DFT results

O on N's site next to Si on Al's site in wurtzite AlN (space group P63mc) (charge -1, spin 1/2, about Cs symmetry) was studied in PBEsol on HSE06 geometries, where its total net spin on aluminum atoms equals 0.42 electrons, its total net spin on nitrogen atoms equals 0.30 electrons, its total net spin on oxygen atoms equals 0.02 electrons and its total net spin on silicon atoms equals 0.25 electrons.